DFT results

r2SCAN shifted to the HSE06 gap gives ZrMo2O8 [Pmn21] an onset of direct absorption at 1 per μm of 4.87 eV, a calculated onset above band gap of 0.24 eV, an onset of direct absorption at 10 per μm of 5.08 eV, a direct absorption at 589 nm of 0.00 per μm and an efficiency of an ideal solar cell 0.5 μm thick by direct absorption of 0.0 %.
r2SCAN+rVV10 shifted to the HSE06 gap gives KBaPS4 [Pnma] an onset of direct absorption at 1 per μm of 3.98 eV, a calculated onset above band gap of 0.68 eV, an onset of direct absorption at 10 per μm of 4.71 eV, a direct absorption at 589 nm of 0.00 per μm and an efficiency of an ideal solar cell 0.5 μm thick by direct absorption of 0.4 %.